Ta2NbP3 (space group R32), (10-10) surface, 9.9 Å film / r²SCAN / work function 4.1 eV
tetragonal Zr2PdZn2 (space group P4/mbm), Zr_Zn⁰ center, 30-atom simulation cell / GGA-PBEsol / density of states within about 0.4 eV of the Fermi level 0.719 states/eV per atom
Rb2MgSnTe4 (space group I-42m) / SevenNet-l3i5 (machine-learned potential) / energy of formation -0.8 eV per atom
Mg2SiTe4 (space group I-42m), neutral Mg vacancy, 56-atom cell / HISS / computed widest gap near the Fermi level 2.233 eV
(10-10)-oriented hexagonal FeNi2 surface (space group P-62m), 11.7 Å thick film / GGA-PBEsol / density of states within about 0.2 eV of the Fermi level 0.982 states/eV per atom / spin polarisation near the Fermi level -62.88 % / largest spin moment on one atom 2.851 μB
rhombohedral La3Y5S8 (space group R-3m), H_i⁰ center, 32-atom supercell, referenced to the pure elements / r2SCAN+rVV10 / defect formation energy -0.1 eV
(010)-oriented orthorhombic MnFe2Ga surface (space group Immm), 6.0 Å thick film / HISS (remark: doubtful: it includes the strain energy of another functional's geometry) / surface energy 1.2 J/m²
TiW (space group R3), Nb substituting for Ti (12-fold site), 1 in 16 / optB88-vdW (remark: doubtful: it includes the strain energy of another functional's geometry) / substitution energy 0.4 eV
(010)-oriented orthorhombic copper germanium selenide surface, 5.8 Å thick film / LDA / work function 5.0 eV
triclinic Ti2Ta2C3 (space group P-1), Sc_Ta center, substituted fraction x = 1/8 / HSE06 / density of states within about 0.4 eV of the Fermi level 0.222 states/eV per atom
(10-10)-oriented hexagonal Ni2Cu3Al3 surface (space group P-62m), 11.2 Å thick film / GGA-PBEsol / surface energy 2.1 J/m²
RbNaMgO2, thin (001)-oriented layer, with a thickness of about 9 Å, orientation given in the ordered crystal's own axes / LDA / ionization potential 3.7 eV
YWC2 (space group Pnma), (110) surface, 7.2 Å film / WC (remark: doubtful: it includes the strain energy of another functional's geometry) / surface energy 2.7 J/m²
SrGe2 (space group Pnma), neutral Ge vacancy (site 3 of 3), 24-atom cell, Ge-rich / r²SCAN / defect formation energy 1.4 eV
monoclinic Sc3Cu6Ga5 (space group C2/m), Vac_Cu⁰ center (next to 5 Cu, 4 Ga and 2 Sc), 28-atom supercell, referenced to the pure elements / PET-OMAD-S (machine-learned potential) / defect formation energy 1.1 eV
YScTa2Ir4Sb3P (space group Pm) / GGA-PBEsol / hole mass (harmonic mean over directions) 0.874 m_e / energy of mixing from YScTa2Ir4Sb4 and YScTa2Ir4P4 in the Pm structure 31.65 meV/atom
triclinic ordered Mg0.8Zn0.2S0.2Se0.8 (space group P1) / HSE06 / volume 25 Å³ per atom
NbO (space group Pm-3m), Ba substituting for Nb, 1 in 12 / HSE06 / density of states within about 0.4 eV of the Fermi level 0.223 states/eV per atom
monoclinic KFeSSe (space group P2), Vac_S⁰ center, 32-atom simulation cell / HSE06 / computed widest gap near the Fermi level 2.171 eV / computed gap between filled and empty levels 2.171 eV / net spin moment of the cell 0.000 μB / largest spin moment on one atom 3.719 μB
Hf5Fe4Cu (space group P4/mmm), (101) surface, 9.1 Å film / SG4 / work function 3.8 eV
ZnPS3, Vac_P⁰ center in a sheet, 30-atom simulation cell / HISS (remark: doubtful) / ionization potential 6.2 eV
(100)-oriented orthorhombic CuAsSe2 surface (space group Pna21), 11.4 Å thick film / r2SCAN+D3(BJ) / computed band gap 0.5 eV
tetragonal Ti2Ru (space group P4/mmm), Au_Ru center, substituted fraction x = 1/8 / r²SCAN / substitution energy 1.2 eV
(10-10)-oriented hexagonal Nb2Co3Ge surface (space group P63/mmc), 8.4 Å thick film / r²SCAN / mean distance to the nearest neighbour 2.393 Å / distance between the film's outermost nuclei 7.073 Å / shortest distance between two atoms 2.196 Å